Simulation summary

Q: What does PBEsol on HSE06 geometries give for B on the Si site paired with F on the O site (B_Si–F_O) in alpha-quartz SiO2 (charge -1, spin 1/2, about C1 symmetry, nucleus: O with 2 Si at 1.60 to 1.65 Å, 1.65 Å from the atom with the most spin, the higher in isotropic coupling's size of 2 such) (remark: this charge is never the stable one)?
A: The isotropic ¹⁷O hyperfine coupling a is -65.3 MHz, the axial ¹⁷O hyperfine coupling b (A∥ = a + 2b) is -5.32 MHz, the quadrupole coupling eQVzz/h of ¹⁷O is -5.28 MHz and the net spin on the atom (in its Voronoi cell) is 0.040 electrons.

Task: estimate the r2SCAN on HSE06 geometries result for Ti on the Hf site (Ti_Hf) in HfZrO4 in Pc (polar orthorhombic phase, Hf and Zr in alternate (001) planes, charge -1, spin 1/2, about C1 symmetry, nucleus: O with 1 Ti at 2.06 Å, 1 Zr at 2.09 Å and 1 Hf at 2.11 Å, 2.06 Å from the atom with the most spin) (remark: in a test radical the isotropic part was over 25% off the all-electron value).
Answer: isotropic ¹⁷O hyperfine coupling a 1.61 MHz and axial ¹⁷O hyperfine coupling b (A∥ = a + 2b) -1.86 MHz

Q: What does r2SCAN on HSE06 geometries give for C on the O site (C_O) in monoclinic HfO2 (charge +1, spin 1/2, on the O site with 3 Hf at a mean 2.08 Å, about C1 symmetry, nucleus: O with 4 Hf at 2.12 to 2.24 Å, 2.68 Å from the atom with the most spin) (remark: in a test radical the isotropic part was over 25% off the all-electron value)?
A: The isotropic ¹⁷O hyperfine coupling a is -6.67 MHz and the axial ¹⁷O hyperfine coupling b (A∥ = a + 2b) is -2.22 MHz.

Task: estimate the DD-PBE0 on HSE06 geometries result for Ag on Zn's site in wurtzite ZnO in P63mc (charge +1, spin 1, about Cs symmetry, nucleus: O with 4 Zn at 1.95 to 1.98 Å, 5.1 Å from the atom with the most spin, mean of 2 alike).
Answer: isotropic ¹⁷O hyperfine coupling a -1.02 MHz, axial ¹⁷O hyperfine coupling b (A∥ = a + 2b) -1.77 MHz, quadrupole coupling eQVzz/h of ¹⁷O -0.53 MHz and net spin on the atom (in its Voronoi cell) 0.019 electrons

Q: What does HSE06 give for a vacancy of Al in α-Al2O3 in R-3c (charge +1, spin 1, about C1 symmetry, nucleus: O with 4 Al at 1.86 to 1.99 Å, 2.3 Å from the atom with the most spin) (remark: the state is in doubt)?
A: The isotropic ¹⁷O hyperfine coupling a is -13.7 MHz, the axial ¹⁷O hyperfine coupling b (A∥ = a + 2b) is -10.8 MHz, the quadrupole coupling eQVzz/h of ¹⁷O is 3.03 MHz, the field-gradient asymmetry η is 0.64, the net spin on the atom (in its Voronoi cell) is 0.122 electrons and the net s spin on the atom (in its PAW sphere) is 0.004 electrons.

Q: What does PBEsol on HSE06 geometries give for P on O's site in MgO in Fm-3m (charge 0, spin 1/2, about D3d symmetry, nucleus: O with 6 Mg at 2.09 to 2.10 Å, 5.95 Å from the atom with the most spin, mean of 6 alike)?
A: The isotropic ¹⁷O hyperfine coupling a is -0.67 MHz, the axial ¹⁷O hyperfine coupling b (A∥ = a + 2b) is -0.49 MHz, the quadrupole coupling eQVzz/h of ¹⁷O is 0.10 MHz and the net spin on the atom (in its Voronoi cell) is 0.003 electrons.

Task: estimate the HSE06 result for an O vacancy (V_O) in hafnon (HfSiO4) (charge -1, spin 1/2, about Cs symmetry, nucleus: O with 1 Si at 1.63 Å and 2 Hf at 2.11 to 2.22 Å, 2.22 Å from the atom with the most spin) (remark: this charge is never the stable one).
Answer: isotropic ¹⁷O hyperfine coupling a -10.9 MHz, axial ¹⁷O hyperfine coupling b (A∥ = a + 2b) -2.41 MHz, quadrupole coupling eQVzz/h of ¹⁷O -3.41 MHz, field-gradient asymmetry η 0.58, net spin on the atom (in its Voronoi cell) 0.061 electrons and net s spin on the atom (in its PAW sphere) 0.001 electrons

Q: What does DD-PBE0 on HSE06 geometries give for Li on the Zn site paired with N on the O site (Li_Zn–N_O) in InGaZnO4 in P2/m (Ga and Zn ordered in rows, charge -1, spin 1/2, on the O site with 2 Ga and 2 Zn at a mean 2.03 Å, about Cs symmetry, nucleus: O with 2 Ga at 1.85 to 2.09 Å, 1 Zn at 1.95 Å and 1 Li at 1.99 Å, 2.78 Å from the atom with the most spin, mean of 2 alike)?
A: The isotropic ¹⁷O hyperfine coupling a is -12.5 MHz, the axial ¹⁷O hyperfine coupling b (A∥ = a + 2b) is -4.49 MHz, the quadrupole coupling eQVzz/h of ¹⁷O is -3.17 MHz and the net spin on the atom (in its Voronoi cell) is 0.024 electrons.